At the PBEsol+U level, cubic perovskite NaTaO3 (remark: doubtful) shows a hole mass (harmonic mean over directions) of 1.607 m_e.
According to DFT-PBEsol, Na3Nb2S11 (C2/c) has a hole mass (harmonic mean over directions) of 1.783 m_e, a shear modulus (Hill average) of 6.56 GPa, a Young's modulus (Hill average) of 16.87 GPa, a Poisson's ratio (Hill average) of 0.285 and a longitudinal speed of sound in a polycrystal of 2.864 km/s.
At the DFT-r2SCAN level, Na2SnBrI3 (I4mm) (pressure: 6 GPa) (remark: doubtful: the k-mesh, or the interpolation on it, may be too coarse) shows a hole mass (harmonic mean over directions) of 0.059 m_e.
According to LAK, Mg2La3YO8 (Amm2) (remark: doubtful) has a hole mass (harmonic mean over directions) of 1.994 m_e.
At the MVS level, RbKAuP (P2_1/m) (remark: doubtful) shows a hole mass (harmonic mean over directions) of 1.760 m_e.
At the DFT (LDA) level, CdZn7S6Se2 (P3m1) shows a hole mass (harmonic mean over directions) of 0.371 m_e.
At the DFT-r2SCAN level, K3AgH4 (Imm2) (remark: doubtful) shows a hole mass (harmonic mean over directions) of 1.477 m_e.
According to DFT-PBEsol, In2AlGa2P4As (Cm) has a hole mass (harmonic mean over directions) of 0.330 m_e.
According to DFT-PBEsol, Pb4Mg2Se5Te (P-3m1) (under biaxial strain of +2.4% in the (11-20) plane, other dimensions fixed) has a hole mass (harmonic mean over directions) of 0.155 m_e, an energy relative to the unstrained cell of 11.44 meV/atom and a mean in-plane stress, positive in tension of 2.706 GPa.
At the MGGAC level, Mg2HfZrN4 (P2/m) (+1% equibiaxial strain in (001)) shows a hole mass (harmonic mean over directions) of 0.507 m_e.
According to mTASK, Be2Zn3S5 (R3m) has a hole mass (harmonic mean over directions) of 0.567 m_e.
According to DFT-r2SCAN, Xe (Im-3m) (pressure: 2 GPa) (remark: doubtful) has a hole mass (harmonic mean over directions) of 1.052 m_e.